First-principles data

Crystal & Symmetry & System & Theory & Result \\
\hline
C$_{3}$HfNb$_{2}$Ta & R3m & - & DFT-PBE & average DOS within approximately ±0.2 eV of the Fermi level 0.457 states/eV per atom \\
AsV & P6$_{3}$/mmc & - & DFT-PBE & average DOS within approximately ±0.2 eV of the Fermi level 0.729 states/eV per atom; intraband plasma frequency ω$_{p}$ (isotropic average) 2.658 eV; basal-plane Drude plasma energy ħω_p 2.583 eV; unscreened plasma frequency along c 2.802 eV; product of resistivity and electron mean free path, averaged over directions 17.03 10⁻¹⁶ Ω m²; ρλ figure of merit for basal-plane transport 16.92 10⁻¹⁶ Ω m² \\
C$_{2}$NbV & R-3m & in the unit cell of TaNbC$_{2}$ & DFT-PBE & average DOS within approximately ±0.2 eV of the Fermi level 0.532 states/eV per atom; mean magnitude of the group velocity on the Fermi surface 4.147 10⁵ m/s \\
CdPbSc$_{4}$ & P-6m2 & +1% [1-100] uniaxial strain & DFT (LDA) & average DOS within approximately ±0.2 eV of the Fermi level 1.413 states/eV per atom \\
C$_{3}$NbTa$_{2}$ & P-3m1 & - & DFT (r2SCAN) & average DOS within approximately ±0.2 eV of the Fermi level 0.311 states/eV per atom; Hill-averaged shear modulus G$_{H}$ 226.0 GPa; E$_{Hill}$ 551.7 GPa; second-order elastic constant C$_{11}$ 620.1 GPa; second-order elastic constant C$_{12}$ 167.1 GPa; second-order elastic constant C$_{13}$ 202.1 GPa \\
InS$_{2}$Se$_{2}$V & Cm & +2.25% [001] uniaxial strain & DFT (LDA) & average DOS within approximately ±0.2 eV of the Fermi level 0.326 states/eV per atom; spin polarization ratio near the Fermi energy 50.04 %; maximum spin magnetic moment on a single atom 2.005 μ_B \\
rock-salt TiN & Fm-3m & - & LDA+SOC & average DOS within approximately ±0.2 eV of the Fermi level 0.404 states/eV per atom; mean magnitude of the group velocity on the Fermi surface 7.277 10⁵ m/s \\
AuCu$_{2}$RhZn$_{4}$ & Pmmm & - & DFT-PBEsol & average DOS within approximately ±0.2 eV of the Fermi level 0.337 states/eV per atom \\
Ag$_{3}$Au & Cmmm & - & DFT-PBE & average DOS within approximately ±0.2 eV of the Fermi level 0.274 states/eV per atom; mean magnitude of the group velocity on the Fermi surface 12.13 10⁵ m/s \\
L10 GaMn & - & - & DFT (LDA) & average DOS within approximately ±0.2 eV of the Fermi level 0.468 states/eV per atom; mean magnitude of the group velocity on the Fermi surface 5.158 10⁵ m/s; spin polarization ratio near the Fermi energy -29.23 %; maximum spin magnetic moment on a single atom 2.661 μ_B \\
CGePbSn & P3m1 & - & DFT (LDA) & average DOS within approximately ±0.2 eV of the Fermi level 0.308 states/eV per atom \\
AgPt$_{2}$Zn & P4/mmm & - & DFT-PBEsol & average DOS within approximately ±0.2 eV of the Fermi level 0.332 states/eV per atom; mean magnitude of the group velocity on the Fermi surface 9.274 10⁵ m/s \\
L12 Pd$_{3}$Pt & - & - & DFT-PBE & average DOS within approximately ±0.2 eV of the Fermi level 1.942 states/eV per atom; Hill-averaged shear modulus G$_{H}$ 47.11 GPa; E$_{Hill}$ 130.5 GPa; second-order elastic constant C$_{11}$ 224.3 GPa; second-order elastic constant C$_{12}$ 171.5 GPa; second-order elastic constant C$_{44}$ 69.38 GPa \\
ordered In$_{2}$S$_{0.5}$Se$_{0.5}$Te$_{2}$ & C2/m & - & DFT (LDA) & average DOS within approximately ±0.2 eV of the Fermi level 0.361 states/eV per atom \\
O$_{6}$ReW & P4/mmm & - & DFT-PBE & average DOS within approximately ±0.2 eV of the Fermi level 0.172 states/eV per atom \\
ClGa$_{2}$Sb & P-6m2 & - & DFT (LDA) & average DOS within approximately ±0.2 eV of the Fermi level 0.229 states/eV per atom \\